First-principles data

compound  case  functional  remark  E_B(Al 2p3/2) − E_B(substrate Al 2p3/2) [eV]
bare, unpassivated (0001) surface of the α polymorph of Al2O3  surface Al atom (bonded to 3 O, and to N of the adsorbate; 0.3 Å above the adsorbate-free surface's top heavy atom; one of 3 alike) beside intact adsorbed Zr(NEtMe)4, adsorbate coverage of 0.73 per nm²  HSE06 ΔSCF on r2SCAN+rVV10 geometries  its lab check passed, but had no case like this  -0.64
bare RuAl (110) substrate  surface Al atom (bonded to 6 Ru and 3 Al, and to C and Ru of the adsorbate; level with the adsorbate-free surface's top heavy atom) beside intact adsorbed tricarbonyl(1,3-cyclohexadiene)ruthenium, adsorbate coverage of 1.00 per nm²  PBEsol ΔSCF on r2SCAN+rVV10 geometries  its lab check passed, but had no case like this  0.44
bare NiAl(110)  surface Al atom (bonded to 6 Ni and 4 Al, and to Cl of the adsorbate; level with the adsorbate-free surface's top heavy atom; one of 2 alike) beside reacted SiH3Cl (split into SiH3 (on Ni) and Cl (on Al and Ni)), coverage 1.08 per nm²  PBEsol ΔSCF on r2SCAN+rVV10 geometries  its lab check passed, but had no case like this; other products may be lower  0.31